Simulation summary

1. interfacial In dangling bond backed by two As and one O, with H added, in Al$_{2}$O$_{3}$ on In-terminated InAs(001), site in InAs, distance to interface 2 = 0.5 Å, lower (001) face terminated by cations, next to Al$_{2}$O$_{3}$: r2SCAN (remark: one site in one model; this method missed its lab check) In–H interatomic distance, q = 0 1.701 angstrom, ω$_{e}$ of the In-H stretch, charge state 0 1883 cm-1, anharmonic ν(In-H), q = 0 1829 cm-1, harmonic In–²H stretching frequency, charge state 0 1338 cm-1, anharmonic In–D stretching-mode wavenumber (q = 0) 1310 cm-1